First-principles data

| compound | space group | case | theory | remark | result |
|---|---|---|---|---|---|
| Al3V3N8 | R3 | substitutional C on the N site (C_N) (next to 3 Al), 6.25% C doping | LDA | doubtful: the moment doesn't fit the electron count, so bands are partly filled on this k-mesh | calculated widest gap near the Fermi level 0.574 eV; calculated gap between filled and empty levels 0.000 eV |
| ordered In0.2Al0.8Sb | P1 | neutral missing Al atom (V_Al) (site 4 of 4), supercell size: 30 atoms, reference: pure elements | AM05 | doubtful: it includes the strain energy of another functional's geometry | defect formation energy 1.6 eV |